Relaxed structures from a DFT study of Bi at the coincidence interface of Cu(111) with N-terminated wurtzite AlN(000-1)

They can include metastable forms and reference structures, such as a clean host or a free molecule. Learned potentials proposed many of the starting structures, and made any amorphous part.

A periodic cell (Al36BiCu87N36), relaxed in r2SCAN with the first 31 atoms held:
160
Lattice="8.849 2.1896 0 -6.3207 6.5687 0 0 0 24.7168" pbc="T T T"
N 1.268 1.197 20.802
N 4.221 1.946 20.802
N 7.165 2.668 20.793
N -0.849 3.388 20.788
N 2.096 4.128 20.802
N 5.052 4.867 20.788
N -2.939 5.585 20.788
N -0.002 6.317 20.793
N 2.95 7.044 20.793
Al 0.83 2.898 21.421
Al 3.788 3.657 21.421
Al -4.21 4.382 21.43
Al 6.73 4.368 21.43
Al -1.256 5.09 21.43
Al 1.677 5.837 21.444
Al -3.354 7.285 21.421
Al -0.411 8.023 21.444
Al 2.526 8.738 21.444
Cu -1.247 3.169 23.728
Cu 5.062 5.321 23.728
Cu -2.551 5.35 23.728
Cu -0.003 0.985 23.821
Cu 6.315 3.136 23.768
Cu 0.018 5.347 23.768
Cu 2.548 5.335 23.821
Cu -5.069 5.356 23.768
Cu -1.281 7.52 23.821
Cu 1.264 7.533 23.75
Cu 2.514 0.971 23.884
Cu 3.793 3.137 23.884
Cu 1.278 3.162 23.884
Cu -3.769 4.62 1.112
Cu -1.235 4.632 1.116
Cu 6.357 4.621 1.114
Cu 0.021 2.438 1.17
Cu 2.559 2.434 1.207
Cu 5.1 2.425 1.177
Cu 7.611 2.426 1.154
Cu 1.296 4.64 1.178
Cu 3.832 4.627 1.163
Cu -5.042 6.806 1.178
Cu -2.499 6.805 1.166
Cu 0.037 6.815 1.153
Cu 2.554 6.818 1.157
Cu -1.22 1.712 3.203
Cu 1.318 1.714 3.224
Cu 3.855 1.713 3.225
Cu 6.379 1.709 3.218
Cu -2.472 3.906 3.178
Cu 0.051 3.903 3.206
Cu 2.588 3.91 3.224
Cu 5.117 3.907 3.206
Cu -3.732 6.091 3.203
Cu -1.204 6.089 3.203
Cu 1.321 6.097 3.215
Cu 3.854 6.099 3.196
Cu 2.58 8.285 3.213
Cu 0.084 1.002 5.26
Cu 2.616 0.997 5.273
Cu -1.186 3.182 5.261
Cu 1.352 3.188 5.274
Cu 3.878 3.179 5.28
Cu 6.398 3.176 5.274
Cu -4.972 5.374 5.255
Cu -2.448 5.372 5.264
Cu 0.079 5.37 5.261
Cu 2.616 5.377 5.263
Cu 5.142 5.368 5.257
Cu -1.185 7.561 5.276
Cu 1.351 7.564 5.263
Cu 0.122 2.482 7.319
Cu 7.729 2.478 7.297
Cu -3.688 4.623 7.306
Cu 3.89 4.635 7.316
Cu 6.441 4.641 7.32
Cu -1.168 4.656 7.319
Cu 1.356 4.671 7.316
Cu -4.929 6.835 7.299
Cu -2.424 6.848 7.343
Cu 2.642 6.838 7.313
Cu 0.108 6.864 7.298
Cu 2.642 2.46 7.352
Cu 5.156 2.458 7.359
Cu 6.575 1.83 9.338
Cu 1.363 1.693 9.371
Cu -1.073 1.762 9.4
Cu -2.38 3.914 9.415
Cu 0.103 3.964 9.413
Cu 2.549 3.977 9.389
Cu 5.226 3.999 9.385
Cu -3.643 5.998 9.368
Cu -1.08 6.125 9.358
Cu 3.894 6.053 9.381
Cu 1.36 6.183 9.367
Cu 2.743 8.285 9.364
Bi 3.941 1.754 10.255
Cu -2.255 2.352 11.429
Cu 0.462 2.647 11.431
Cu 8.237 2.588 11.438
Cu 3.818 4.336 11.445
Cu -3.778 4.391 11.434
Cu -1.275 4.857 11.423
Cu 2.638 6.842 11.369
Cu -0.001 7.331 11.45
Cu 1.215 4.967 11.46
Cu -4.392 6.886 11.511
N 0.788 2.907 13.324
N 3.766 3.642 13.273
N 6.699 4.343 13.342
N -1.309 5.07 13.338
N 1.665 5.808 13.252
N 4.594 6.551 13.325
N -3.471 7.266 13.252
N -0.456 7.952 13.263
N 2.465 8.729 13.298
Al 4.161 1.905 13.76
Al 1.203 1.204 13.897
Al 7.082 2.626 13.875
Al -0.893 3.373 13.905
Al 2.091 4.093 13.869
Al 5.019 4.838 13.893
Al -2.989 5.598 13.867
Al -0.035 6.276 13.889
Al 2.911 7.034 13.907
N 4.179 1.919 15.726
N 1.223 1.194 15.798
N 7.123 2.645 15.786
N -0.876 3.379 15.81
N 2.078 4.112 15.781
N 5.024 4.847 15.799
N -2.98 5.58 15.785
N -0.021 6.292 15.791
N 2.915 7.033 15.794
Al 0.813 2.9 16.389
Al 3.766 3.614 16.364
Al 6.709 4.35 16.385
Al -1.296 5.085 16.382
Al 1.66 5.809 16.394
Al 4.611 6.552 16.383
Al -3.398 7.285 16.367
Al -0.466 7.999 16.364
Al 2.488 8.737 16.39
N 0.827 2.902 18.296
N 3.774 3.629 18.282
N 6.721 4.358 18.29
N -1.28 5.091 18.288
N 1.671 5.82 18.294
N 4.619 6.557 18.287
N -3.386 7.287 18.283
N -0.444 8.008 18.278
N 2.508 8.741 18.292
Al 1.249 1.197 18.887
Al 4.2 1.931 18.888
Al 7.142 2.656 18.884
Al -0.862 3.386 18.88
Al 2.092 4.118 18.89
Al 5.038 4.852 18.876
Al -2.961 5.582 18.878
Al -0.016 6.309 18.883
Al 2.935 7.04 18.888

A periodic cell (Al36Cu88N36), relaxed in r2SCAN with the first 31 atoms held:
160
Lattice="8.849 2.1896 0 -6.3207 6.5687 0 0 0 24.7168" pbc="T T T"
N 1.268 1.197 20.802
N 4.221 1.946 20.802
N 7.165 2.668 20.793
N -0.849 3.388 20.788
N 2.096 4.128 20.802
N 5.052 4.867 20.788
N -2.939 5.585 20.788
N -0.002 6.317 20.793
N 2.95 7.044 20.793
Al 0.83 2.898 21.421
Al 3.788 3.657 21.421
Al -4.21 4.382 21.43
Al 6.73 4.368 21.43
Al -1.256 5.09 21.43
Al 1.677 5.837 21.444
Al -3.354 7.285 21.421
Al -0.411 8.023 21.444
Al 2.526 8.738 21.444
Cu -1.247 3.169 23.728
Cu 5.062 5.321 23.728
Cu -2.551 5.35 23.728
Cu -0.003 0.985 23.821
Cu 6.315 3.136 23.768
Cu 0.018 5.347 23.768
Cu 2.548 5.335 23.821
Cu -5.069 5.356 23.768
Cu -1.281 7.52 23.821
Cu 1.264 7.533 23.75
Cu 2.514 0.971 23.884
Cu 3.793 3.137 23.884
Cu 1.278 3.162 23.884
Cu -3.753 4.574 1.122
Cu -1.218 4.586 1.125
Cu 6.376 4.577 1.123
Cu 0.041 2.395 1.182
Cu 2.575 2.39 1.216
Cu 5.118 2.381 1.184
Cu 7.631 2.382 1.166
Cu 1.312 4.596 1.194
Cu 3.848 4.584 1.176
Cu -5.025 6.761 1.188
Cu -2.483 6.759 1.172
Cu 0.054 6.772 1.165
Cu 2.57 6.773 1.169
Cu -1.184 1.629 3.222
Cu 1.346 1.626 3.243
Cu 3.886 1.626 3.235
Cu 6.412 1.627 3.237
Cu -2.442 3.818 3.197
Cu 0.081 3.82 3.23
Cu 2.617 3.824 3.242
Cu 5.149 3.823 3.22
Cu -3.703 6 3.217
Cu -1.172 6.001 3.216
Cu 1.352 6.012 3.24
Cu 3.883 6.013 3.221
Cu 2.611 8.197 3.236
Cu 0.126 0.877 5.296
Cu 2.66 0.865 5.286
Cu -1.138 3.066 5.295
Cu 1.395 3.064 5.298
Cu 3.929 3.057 5.293
Cu 6.45 3.062 5.295
Cu -2.401 5.247 5.287
Cu 2.659 5.25 5.295
Cu -4.932 5.251 5.288
Cu 0.127 5.25 5.301
Cu 5.185 5.25 5.289
Cu -1.134 7.433 5.29
Cu 1.393 7.441 5.302
Cu 2.701 2.284 7.344
Cu -3.636 4.484 7.342
Cu -4.878 6.674 7.345
Cu 0.176 2.315 7.355
Cu 5.246 2.285 7.354
Cu 7.78 2.3 7.354
Cu -1.108 4.506 7.373
Cu 1.417 4.487 7.364
Cu 3.95 4.462 7.353
Cu 6.495 4.488 7.35
Cu -2.356 6.684 7.363
Cu 0.173 6.688 7.361
Cu 2.698 6.663 7.355
Cu 1.468 1.502 9.415
Cu -1.03 1.554 9.403
Cu 4.024 1.589 9.445
Cu -2.362 3.719 9.412
Cu 2.66 3.704 9.42
Cu 5.283 3.715 9.402
Cu 3.984 5.836 9.405
Cu -3.531 5.897 9.426
Cu 1.483 5.9 9.42
Cu 2.814 8.041 9.432
Cu 0.313 8.141 9.441
Cu 0.139 3.757 9.465
Cu -1.015 5.995 9.462
Cu 0.115 0.643 11.412
Cu 2.842 0.761 11.43
Cu 1.308 2.852 11.419
Cu 3.96 3.301 11.407
Cu 6.567 4.432 11.369
Cu -4.502 4.87 11.429
Cu -2.006 5.044 11.43
Cu -0.878 7.647 11.449
Cu 0.429 5.167 11.526
Cu 1.729 7.158 11.505
N 1.585 5.899 13.205
N 5.817 1.472 13.312
N 8.776 2.218 13.265
N 0.811 2.956 13.286
N 3.745 3.673 13.284
N 6.685 4.407 13.272
N -1.316 5.127 13.271
N 4.567 6.615 13.301
N 2.891 0.753 13.36
Al 7.081 2.7 13.824
Al -0.89 3.416 13.824
Al 2.072 4.194 13.817
Al 5 4.903 13.817
Al 1.207 1.243 13.878
Al 4.148 1.981 13.893
Al -3.007 5.619 13.89
Al -0.08 6.361 13.899
Al 2.886 7.082 13.868
N 2.067 4.17 15.749
N 1.216 1.232 15.785
N 4.168 1.968 15.8
N 7.116 2.689 15.755
N -0.879 3.42 15.753
N 5.014 4.888 15.754
N -2.986 5.61 15.794
N -0.045 6.337 15.792
N 2.896 7.074 15.77
Al 6.7 4.394 16.348
Al 2.907 0.746 16.38
Al 5.857 1.479 16.375
Al 8.797 2.209 16.372
Al 0.808 2.944 16.357
Al 3.752 3.678 16.363
Al -1.303 5.111 16.378
Al 1.644 5.854 16.381
Al 4.591 6.582 16.364
N 2.928 0.735 18.291
N 5.877 1.464 18.285
N 8.823 2.195 18.282
N 0.823 2.926 18.277
N 3.767 3.66 18.282
N 6.717 4.383 18.268
N -1.283 5.108 18.284
N 1.664 5.844 18.286
N 4.61 6.577 18.276
Al 1.242 1.219 18.882
Al 4.194 1.955 18.881
Al 7.14 2.682 18.88
Al -0.865 3.403 18.873
Al 2.084 4.141 18.886
Al 5.035 4.874 18.872
Al -2.968 5.597 18.874
Al -0.021 6.328 18.882
Al 2.929 7.061 18.882

A periodic cell (Al36BiCu87N36), relaxed in r2SCAN with the first 31 atoms held:
160
Lattice="8.849 2.1896 0 -6.3207 6.5687 0 0 0 24.7168" pbc="T T T"
N 1.268 1.197 20.802
N 4.221 1.946 20.802
N 7.165 2.668 20.793
N -0.849 3.388 20.788
N 2.096 4.128 20.802
N 5.052 4.867 20.788
N -2.939 5.585 20.788
N -0.002 6.317 20.793
N 2.95 7.044 20.793
Al 0.83 2.898 21.421
Al 3.788 3.657 21.421
Al -4.21 4.382 21.43
Al 6.73 4.368 21.43
Al -1.256 5.09 21.43
Al 1.677 5.837 21.444
Al -3.354 7.285 21.421
Al -0.411 8.023 21.444
Al 2.526 8.738 21.444
Cu -1.247 3.169 23.728
Cu 5.062 5.321 23.728
Cu -2.551 5.35 23.728
Cu -0.003 0.985 23.821
Cu 6.315 3.136 23.768
Cu 0.018 5.347 23.768
Cu 2.548 5.335 23.821
Cu -5.069 5.356 23.768
Cu -1.281 7.52 23.821
Cu 1.264 7.533 23.75
Cu 2.514 0.971 23.884
Cu 3.793 3.137 23.884
Cu 1.278 3.162 23.884
Cu -3.795 4.604 1.114
Cu -1.259 4.616 1.115
Cu 6.332 4.606 1.114
Cu -0.005 2.424 1.168
Cu 2.532 2.418 1.208
Cu 5.074 2.41 1.18
Cu 7.588 2.413 1.155
Cu 1.269 4.625 1.18
Cu 3.804 4.612 1.165
Cu -5.066 6.791 1.179
Cu -2.522 6.787 1.165
Cu 0.012 6.802 1.156
Cu 2.526 6.805 1.157
Cu -1.265 1.687 3.207
Cu 1.264 1.684 3.225
Cu 3.806 1.678 3.221
Cu 6.332 1.684 3.218
Cu -2.517 3.878 3.178
Cu 0.003 3.875 3.211
Cu 2.537 3.878 3.224
Cu 5.07 3.881 3.203
Cu -3.777 6.059 3.203
Cu -1.247 6.057 3.205
Cu 1.273 6.067 3.216
Cu 3.803 6.071 3.199
Cu 2.532 8.256 3.217
Cu 0.007 0.959 5.277
Cu 2.534 0.953 5.267
Cu -1.251 3.146 5.273
Cu 1.28 3.145 5.282
Cu 3.811 3.131 5.264
Cu 6.329 3.14 5.275
Cu -5.041 5.333 5.255
Cu -2.511 5.328 5.265
Cu 0.017 5.323 5.277
Cu 2.544 5.328 5.262
Cu 5.076 5.331 5.253
Cu -1.253 7.513 5.267
Cu 1.275 7.517 5.264
Cu 0.036 2.417 7.337
Cu 2.551 2.406 7.341
Cu 5.076 2.39 7.334
Cu 7.615 2.393 7.313
Cu -3.781 4.584 7.309
Cu 3.815 4.575 7.288
Cu 6.357 4.596 7.323
Cu -5.04 6.776 7.321
Cu -2.541 6.802 7.313
Cu 0.01 6.796 7.311
Cu 2.551 6.782 7.292
Cu -1.261 4.615 7.351
Cu 1.285 4.607 7.351
Cu 5.13 3.858 9.348
Cu 3.758 5.994 9.335
Cu -1.207 1.589 9.369
Cu 1.368 1.553 9.415
Cu 6.393 1.726 9.408
Cu -2.638 3.837 9.446
Cu 2.626 3.854 9.413
Cu -3.755 5.97 9.396
Cu -1.29 6.238 9.362
Cu 1.294 6.168 9.37
Cu 2.601 8.197 9.406
Cu 3.82 1.736 9.483
Bi -0.027 3.914 9.941
Cu 0.143 0.768 11.429
Cu 4.044 3.48 11.438
Cu -4.171 4.442 11.422
Cu 6.458 4.442 11.388
Cu 2.388 5.364 11.424
Cu -3.524 7.152 11.449
Cu -1.075 7.737 11.436
Cu -1.838 5.217 11.47
Cu 1.342 7.531 11.519
Cu 1.673 2.771 11.568
N 8.808 2.196 13.246
N 1.699 5.851 13.229
N 0.862 2.909 13.333
N 3.789 3.637 13.344
N 6.72 4.377 13.286
N -1.292 5.096 13.313
N 4.623 6.572 13.339
N -0.433 7.995 13.26
N -3.392 7.283 13.373
Al 7.124 2.678 13.838
Al -0.845 3.391 13.821
Al -0.005 6.289 13.83
Al 1.241 1.201 13.908
Al 4.204 1.927 13.895
Al 2.103 4.148 13.897
Al 5.049 4.871 13.879
Al -2.961 5.583 13.921
Al 2.945 7.072 13.86
N 1.249 1.201 15.806
N 4.209 1.935 15.798
N 7.147 2.664 15.76
N -0.846 3.392 15.76
N 2.103 4.139 15.796
N 5.047 4.862 15.792
N -2.956 5.587 15.818
N 0.002 6.311 15.756
N 2.936 7.058 15.773
Al 0.832 2.915 16.375
Al 3.79 3.642 16.385
Al 6.737 4.371 16.364
Al -1.261 5.093 16.365
Al 1.679 5.84 16.382
Al 4.621 6.563 16.382
Al -3.38 7.29 16.394
Al -0.424 8.011 16.372
Al 2.506 8.752 16.385
N 0.839 2.91 18.288
N 3.787 3.641 18.294
N 6.737 4.368 18.278
N -1.261 5.097 18.279
N 1.682 5.833 18.288
N 4.627 6.564 18.288
N -3.374 7.293 18.3
N -0.424 8.015 18.282
N 2.519 8.75 18.29
Al 1.258 1.206 18.887
Al 4.215 1.939 18.888
Al 7.155 2.667 18.884
Al -0.849 3.393 18.876
Al 2.1 4.129 18.887
Al 5.053 4.862 18.876
Al -2.947 5.585 18.874
Al -0.003 6.315 18.884
Al 2.945 7.049 18.887

A slab (Al36BiCu88N36, net moment 2.8 μB), relaxed in r2SCAN with the first 31 atoms held:
161
Lattice="8.849 2.1896 0 -6.3207 6.5687 0 0 0 35.87" pbc="T T F"
N 1.267 1.196 14.029
N 4.219 1.945 14.029
N 7.164 2.667 14.021
N -0.851 3.387 14.015
N 2.095 4.127 14.029
N 5.051 4.865 14.015
N -2.94 5.584 14.015
N -0.003 6.316 14.021
N 2.949 7.043 14.021
Al 0.829 2.896 14.648
Al 3.787 3.656 14.648
Al -3.355 7.284 14.648
Al -4.211 4.38 14.658
Al 6.729 4.367 14.658
Al -1.257 5.089 14.658
Al 1.676 5.836 14.672
Al -0.412 8.021 14.672
Al 2.525 8.737 14.672
Cu -0.004 0.984 17.049
Cu 6.314 3.134 16.995
Cu -1.249 3.168 16.955
Cu -2.552 5.348 16.955
Cu 0.017 5.346 16.995
Cu 2.546 5.334 17.049
Cu 5.061 5.319 16.955
Cu -5.071 5.355 16.995
Cu -1.282 7.519 17.049
Cu 1.263 7.531 16.978
Cu 2.513 0.97 17.111
Cu 3.792 3.136 17.111
Cu 1.276 3.161 17.111
Bi -4.638 6.096 4.984
N -4.244 4.478 6.479
N -6.206 6.521 6.489
N -3.459 7.202 6.492
N -0.42 8.003 6.496
N 0.848 2.878 6.585
N -2.097 2.18 6.662
N 3.779 3.634 6.659
N -1.284 5.091 6.652
N 1.699 5.829 6.672
Al 4.226 1.862 6.939
Al 7.184 2.592 6.939
Al 5.037 4.925 6.992
Al -0.012 6.321 6.995
Al -0.779 3.422 7.065
Al 2.037 4.11 7.072
Al 1.245 1.273 7.207
Al -2.9 5.569 7.211
Al 2.914 7.012 7.215
N 4.187 1.923 8.935
N 7.192 2.666 8.933
N 5.049 4.878 8.944
N -0.846 3.39 9.031
N 2.11 4.123 9.034
N 0.001 6.314 9.012
N 1.266 1.197 9.081
N -2.961 5.588 9.081
N 2.956 7.051 9.081
Al 6.742 4.359 9.546
Al -0.424 8.024 9.507
Al 2.956 0.731 9.633
Al 8.837 2.186 9.633
Al 0.839 2.917 9.603
Al 3.794 3.63 9.55
Al -1.248 5.098 9.586
Al 1.67 5.821 9.594
Al 4.636 6.553 9.64
N 0.841 2.908 11.529
N 3.798 3.638 11.492
N 6.731 4.362 11.485
N -1.261 5.097 11.517
N 1.684 5.828 11.522
N 4.636 6.554 11.535
N -3.365 7.294 11.539
N -0.425 8.026 11.473
N 2.519 8.75 11.536
Al 1.262 1.208 12.109
Al 4.226 1.943 12.099
Al 7.149 2.666 12.095
Al -0.851 3.39 12.083
Al 2.108 4.127 12.094
Al 5.057 4.849 12.097
Al -2.939 5.584 12.099
Al -0.003 6.323 12.084
Al 2.943 7.042 12.105
Cu -0.009 2.426 19.12
Cu 5.068 2.409 19.133
Cu 7.581 2.412 19.109
Cu -3.803 4.605 19.063
Cu -1.267 4.618 19.063
Cu 1.264 4.627 19.133
Cu 3.799 4.612 19.12
Cu 6.326 4.604 19.062
Cu -5.075 6.793 19.132
Cu -2.533 6.79 19.121
Cu 0.005 6.802 19.11
Cu 2.52 6.804 19.109
Cu 2.526 2.42 19.165
Cu -2.535 3.874 21.124
Cu -1.278 1.681 21.159
Cu 1.25 1.683 21.188
Cu 3.792 1.68 21.189
Cu 6.319 1.68 21.183
Cu -0.012 3.879 21.163
Cu 2.523 3.882 21.189
Cu 5.056 3.876 21.165
Cu -3.8 6.058 21.164
Cu -1.264 6.059 21.16
Cu 1.259 6.07 21.183
Cu 3.787 6.072 21.16
Cu 2.516 8.252 21.182
Cu -0.018 0.952 23.241
Cu 2.514 0.951 23.24
Cu -1.278 3.143 23.21
Cu 3.789 3.141 23.238
Cu 6.311 3.138 23.24
Cu 1.254 3.15 23.239
Cu -5.071 5.336 23.242
Cu -2.535 5.33 23.211
Cu -0.005 5.336 23.241
Cu 2.521 5.342 23.242
Cu 5.049 5.338 23.21
Cu -1.268 7.516 23.242
Cu 1.255 7.523 23.258
Cu -0.013 2.411 25.276
Cu 2.516 2.409 25.297
Cu 5.053 2.401 25.311
Cu 7.575 2.397 25.326
Cu -3.801 4.602 25.273
Cu -1.275 4.593 25.272
Cu 1.254 4.611 25.313
Cu 3.783 4.599 25.277
Cu 6.304 4.6 25.27
Cu -5.08 6.783 25.314
Cu -2.542 6.784 25.28
Cu -0.004 6.795 25.33
Cu 2.504 6.793 25.329
Cu -1.299 1.676 27.308
Cu 1.233 1.681 27.338
Cu 3.786 1.655 27.339
Cu -2.54 3.863 27.328
Cu -0.015 3.853 27.345
Cu 2.531 3.88 27.338
Cu 5.037 3.875 27.345
Cu -1.267 6.032 27.315
Cu 3.793 6.074 27.311
Cu -3.792 6.055 27.353
Cu 6.301 1.707 27.454
Cu 1.227 6.033 27.458
Cu 2.547 8.235 27.457
Cu 2.438 0.939 29.335
Cu -0.146 1.123 29.326
Cu 3.834 3.079 29.335
Cu 1.279 3.217 29.335
Cu -3.826 4.574 29.308
Cu -1.266 4.609 29.308
Cu 6.328 4.566 29.307
Cu 2.729 5.359 29.328
Cu -1.357 7.316 29.327
Cu 1.25 7.52 29.381

A slab (Al36BiCu87N36, net moment 5.9 μB), relaxed in r2SCAN with the first 31 atoms held:
160
Lattice="8.849 2.1896 0 -6.3207 6.5687 0 0 0 35.87" pbc="T T F"
N 1.267 1.196 14.029
N 4.219 1.945 14.029
N 7.164 2.667 14.021
N -0.851 3.387 14.015
N 2.095 4.127 14.029
N 5.051 4.865 14.015
N -2.94 5.584 14.015
N -0.003 6.316 14.021
N 2.949 7.043 14.021
Al 0.829 2.896 14.648
Al 3.787 3.656 14.648
Al -3.355 7.284 14.648
Al -4.211 4.38 14.658
Al 6.729 4.367 14.658
Al -1.257 5.089 14.658
Al 1.676 5.836 14.672
Al -0.412 8.021 14.672
Al 2.525 8.737 14.672
Cu -0.004 0.984 17.049
Cu 6.314 3.134 16.995
Cu -1.249 3.168 16.955
Cu -2.552 5.348 16.955
Cu 0.017 5.346 16.995
Cu 2.546 5.334 17.049
Cu 5.061 5.319 16.955
Cu -5.071 5.355 16.995
Cu -1.282 7.519 17.049
Cu 1.263 7.531 16.978
Cu 2.513 0.97 17.111
Cu 3.792 3.136 17.111
Cu 1.276 3.161 17.111
N 0.842 2.909 6.502
N 4.634 6.559 6.502
N -0.423 8.018 6.501
N 3.791 3.639 6.729
N 6.741 4.369 6.729
N -1.265 5.098 6.729
N 1.684 5.828 6.728
N -3.372 7.289 6.729
N 2.527 8.749 6.728
Al 1.244 1.284 7.069
Al 4.29 1.914 7.068
Al 7.104 2.61 7.066
Al -0.767 3.373 7.067
Al 2.047 4.07 7.069
Al 5.036 4.933 7.067
Al -3.008 5.53 7.067
Al -0.02 6.393 7.066
Al 3.025 7.023 7.066
N 1.265 1.201 9.018
N 4.208 1.938 9.017
N 7.166 2.669 9.015
N -0.848 3.396 9.016
N 2.109 4.129 9.018
N 5.055 4.851 9.016
N -2.947 5.59 9.016
N 0.001 6.311 9.015
N 2.943 7.047 9.015
Al 0.842 2.908 9.585
Al 3.79 3.639 9.596
Al 6.74 4.368 9.592
Al -1.264 5.098 9.592
Al 1.685 5.829 9.595
Al 4.634 6.56 9.58
Al -3.372 7.289 9.596
Al -0.423 8.018 9.583
Al 2.527 8.748 9.595
N 0.842 2.907 11.512
N 3.789 3.64 11.519
N 6.738 4.367 11.512
N -1.262 5.097 11.512
N 1.685 5.829 11.515
N 4.634 6.562 11.505
N -3.37 7.29 11.519
N -0.423 8.017 11.508
N 2.526 8.749 11.515
Al 1.263 1.204 12.104
Al 4.216 1.938 12.104
Al 7.161 2.665 12.1
Al -0.847 3.392 12.094
Al 2.102 4.127 12.104
Al 5.054 4.86 12.094
Al -2.947 5.584 12.094
Al 0 6.315 12.099
Al 2.949 7.046 12.099
Cu -0.01 2.423 19.12
Cu 5.066 2.408 19.134
Cu 7.58 2.41 19.11
Cu -3.805 4.602 19.062
Cu -1.27 4.617 19.062
Cu 1.262 4.623 19.134
Cu 3.796 4.61 19.122
Cu 6.325 4.603 19.063
Cu -5.076 6.79 19.132
Cu -2.533 6.788 19.12
Cu 0.003 6.799 19.11
Cu 2.519 6.801 19.111
Cu 2.525 2.417 19.159
Cu -2.535 3.873 21.129
Cu -1.278 1.684 21.163
Cu 1.253 1.682 21.188
Cu 3.789 1.681 21.188
Cu 6.319 1.68 21.181
Cu -0.015 3.874 21.162
Cu 2.521 3.878 21.189
Cu 5.054 3.878 21.164
Cu -3.797 6.056 21.161
Cu -1.268 6.057 21.162
Cu 1.257 6.068 21.181
Cu 3.789 6.067 21.163
Cu 2.517 8.25 21.181
Cu -0.019 0.948 23.238
Cu 2.515 0.943 23.239
Cu -1.28 3.141 23.223
Cu 1.249 3.146 23.239
Cu 3.788 3.14 23.238
Cu 6.31 3.139 23.237
Cu -5.067 5.329 23.237
Cu -2.538 5.324 23.222
Cu -0.011 5.33 23.238
Cu 2.519 5.337 23.238
Cu 5.049 5.332 23.222
Cu -1.27 7.514 23.237
Cu 1.254 7.519 23.256
Cu -0.024 2.406 25.282
Cu 2.513 2.404 25.283
Cu 5.052 2.397 25.308
Cu 7.568 2.403 25.319
Cu -3.809 4.593 25.292
Cu -1.277 4.595 25.294
Cu 1.252 4.608 25.31
Cu 3.782 4.602 25.282
Cu 6.309 4.593 25.293
Cu -5.084 6.779 25.308
Cu -2.538 6.774 25.283
Cu -0.012 6.782 25.32
Cu 2.515 6.788 25.319
Cu 1.233 1.676 27.322
Cu 3.78 1.651 27.322
Cu 5.049 3.841 27.342
Cu -2.542 3.86 27.342
Cu -0.001 3.876 27.343
Cu 2.527 3.869 27.322
Cu -3.83 6.051 27.344
Cu -1.303 1.674 27.366
Cu 6.306 1.677 27.41
Cu -1.27 6.027 27.366
Cu 1.244 6.048 27.41
Cu 3.793 6.066 27.362
Cu 2.517 8.235 27.411
Cu 2.494 0.954 29.341
Cu 1.272 3.136 29.341
Cu 3.773 3.106 29.34
Cu -1.25 3.22 29.33
Cu -2.633 5.3 29.33
Cu 5.104 5.251 29.328
Cu -0.01 1.056 29.364
Cu 2.611 5.256 29.36
Cu -1.385 7.456 29.364
Bi 1.244 7.508 29.855
